Computed values

Formula; Space group; Case; Theory; Remark; Result
NiAlNO(100) slab; P4/nmm; 7.1 Å thin film; LDA; -; density of states within about 0.2 eV of the Fermi level 0.513 states/eV per atom
CrB-type MnB; -; -; OFR2; -; "density of states within about 0.4 eV of the Fermi level 0.502 states/eV per atom; spin polarisation near the Fermi level 13.68 %; largest spin moment on one atom 1.891 μB"
Au3In; Pm-3m; neutral V_{In}, 32 atoms per supercell; LDA; doubtful; density of states within about 0.4 eV of the Fermi level 0.317 states/eV per atom
Ru5Pt(11-20) slab; P-6m2; 5.4 Å thin film; LDA; doubtful: it includes the strain energy of another functional's geometry; surface energy 3.78 J/m2
Hf4ZrC4; I4/m; -; r2SCAN; -; "lattice constant a 7.397 Å; lattice constant c 4.618 Å"
CaScSe2; P4/nmm; (100) surface, 4.0 Å film; vdW-DF3-opt2; doubtful: it includes the strain energy of another functional's geometry; surface energy 0.90 J/m2
Pb2Cd2S3Te; Pm; neutral Cd vacancy (next to 3 S and 1 Te), 32-atom cell; r2SCAN; -; "mean outward shift of the defect site's first shell of neighbours 0.096 Å; largest shift of a host atom 0.407 Å"
Pt2CuAl; Pmmm; Li_{Cu}, 1 in every 8 substituted; r2SCAN; -; "lattice constant a 2.840 Å; lattice constant b 3.421 Å; lattice constant c 5.645 Å; mean distance from the doped site to its 12 nearest neighbours 2.698 Å; change in volume per atom -0.231 %"